First-principles data

Within PBE, WC on 2.6 nm HfO2 and 0.5 nm SiO2, cap plane with 1 Y, oxygen plane with 1 C is found to have a W_sep of 5.96 J/m².

the MOS structure with MoC gate, 1.2 nm HfO₂ dielectric and 0.4 nm SiO₂ interlayer (2 Al in the capping plane, 1 N in the O plane) was studied in PBEsol, where its W_sep equals 6.50 J/m².

Within our DFT code (LDA), Sc3Si5 on Si, 1/3 B in plane 1, doped to 3 × 10²⁰ cm⁻³ is found to have a W_sep of 2.55 J/m², an E_F depth into the slab bands of 0.00 eV, a log₁₀ ρ_c,n of -9.25 Ω cm² and a decimal logarithm of the specific contact resistivity ρ_c on the p-doped semiconductor of -8.86 Ω cm².

Within PBEsol, the high-k/metal gate stack of HfN over 2.1 nm HfO₂ over 0.5 nm SiO₂ with 3 N incorporated in the oxygen plane is found to have a W_sep of 8.56 J/m².

TiN/1.8 nm HfO₂/0.7 nm SiO₂ (O-plane vacancies: 3, contact-plane vacancies: 4, 2nd plane: 1 O) was studied in PBE, where its W_sep equals 8.97 J/m².

Within PBEsol, TiC on 2.1 nm HfO2 and 0.5 nm SiO2, cap plane with 3 Zr, oxygen plane with 3 vacant, contact plane with 4 vacant, second plane with 2 N and 1 O is found to have a W_sep of 9.35 J/m².

Within PBEsol, the type-B CoSi₂/Si interface with 2/3 ML Al in plane 1 and a doping concentration of 3 × 10²⁰ cm⁻³ is found to have a W_sep of 3.14 J/m² and an E_F depth into the slab bands of 0.00 eV.

Within PBEsol, type-A epitaxial NiSi₂ on 2.5 × 10²⁰ cm⁻³ doped Si is found to have a W_sep of 2.60 J/m² and an E_F depth into the slab bands of 0.00 eV.

Cu Σ5(210) with S was studied in our DFT code (PBE), where its W_sep equals 1.82 J/m², its solute segregation energy equals -1.24 eV per solute, its segregation energy of the most weakly bound segregant equals -1.24 eV and its grain-boundary expansion e_GB equals 0.794 Å.

Within our DFT code (PBE), the Ni Σ5(310) grain boundary co-doped with B and Ta is found to have a W_sep of 4.55 J/m², a solute segregation energy of -1.13 eV per solute and an embrittling energy of -0.616 eV per solute.

Within PBEsol, the HKMG stack (NbN metal, 1.8 nm HfO₂ high-k, 1 nm SiO₂ IL) with 1 Al at the cap plane, 3 N at the O plane and 2 atom(s) missing from the second plane is found to have a W_sep of 6.40 J/m².

Within PBEsol, ZrN/1.8 nm HfO₂/0.7 nm SiO₂ (cap plane: 1 Zr, O plane: 3 N, contact plane: 2 Hf + 2 Sc, 2nd plane: 2 C) is found to have a W_sep of 7.37 J/m².

the Rh/2-layer MgS/InP(110) stack was studied in PBEsol, where its W_sep equals 1.33 J/m².

Within PBE, Nb-doped Ru (101̄2) twin boundary is found to have a W_sep of 5.44 J/m², an embrittling energy of -0.040 eV per solute, a segregation energy of the most weakly bound segregant of -0.700 eV and a grain-boundary expansion e_GB of 0.532 Å.

Within PBE, the Ti-segregated Σ5(310) GB in Cu is found to have a W_sep of 2.96 J/m², a solute segregation energy of -1.00 eV per solute and a segregation energy of the most weakly bound segregant of -1.00 eV.

Within VASP (PBEsol), the Σ11(113) grain boundary in copper with segregated boron is found to have a W_sep of 3.65 J/m², a solute segregation energy of -1.32 eV per solute, a segregation energy of the most weakly bound segregant of -1.32 eV and a grain-boundary expansion e_GB of 0.240 Å.